Computed values

With the Bethe-Salpeter equation (on r2SCAN's bands, from G0W0's gap), we obtain for F2HNa (space group Pnnm) (gap: G0W0) a calculated photon energy of the first bright exciton (counted from G0W0's gap) of 10.49 eV. With the Bethe-Salpeter equation (on r2SCAN's bands, from G0W0's gap), we obtain for Mg2Zn2Ta2O9 (space group P3c1) (gap: G0W0) a calculated photon energy of the first bright exciton (counted from G0W0's gap) of 5.49 eV. Calculations on Na2O3Ti (space group C2/c) (gap: G0W0) with the Bethe-Salpeter equation (on r2SCAN's bands, from G0W0's gap) yield a calculated photon energy of the first bright exciton (counted from G0W0's gap) of 4.46 eV. Calculations on GeO2 (space group P-31m) (gap: G0W0) with the Bethe-Salpeter equation (on r2SCAN's bands, from G0W0's gap) yield a calculated photon energy of the first bright exciton (counted from G0W0's gap) of 6.01 eV. Calculations on CsN7P4 (space group Pnma) with the Bethe-Salpeter equation (on r2SCAN's bands, from G0W0's gap) yield a calculated photon energy of the first bright exciton (counted from G0W0's gap) of 5.71 eV. Calculations on As2O6Sr (space group P-31m) with the Bethe-Salpeter equation (on r2SCAN's bands, from G0W0's gap) yield a calculated photon energy of the first bright exciton (counted from G0W0's gap) of 6.17 eV. Calculations on B2MgO4 (space group C2/c) (gap: G0W0) with the Bethe-Salpeter equation (on r2SCAN's bands, from G0W0's gap) yield a calculated photon energy of the first bright exciton (counted from G0W0's gap) of 9.84 eV. Calculations on Ge2O5Rb2 (space group C2/c) with the Bethe-Salpeter equation (on r2SCAN's bands, from G0W0's gap) yield a calculated photon energy of the first bright exciton (counted from G0W0's gap) of 5.50 eV.